Calculations on Ir migration by the vacancy mechanism in Ta2C (space group P-3m1) (on Ta's site, paired with a vacancy of Ta) with r2SCAN meta-GGA yield a Q_Bader(Ir), lowest-energy state of -1.07 e, an Ir magnetic moment in the lowest-energy configuration of 0 μB, a defect-induced volume change upon relaxation, lowest-energy state of -8.3 Å³ and a minimum Ir-C distance in the ground state of 2.14 Å.
With r2SCAN meta-GGA, we obtain for vacancy-assisted iridium migration in TiSi₂ (space group Cmcm) (on Ti's site, paired with a vacancy of Ti, axes a < c < b) a Bader charge on Ir at the saddle point of -2.23 e, a local magnetic moment on Ir in the transition state of 0 μB, a V_rel (saddle point) of 15.3 Å³, a d_min(Ir-Si) at the TS of 2.25 Å and a d_min(Ir-Ti) at the TS of 2.88 Å.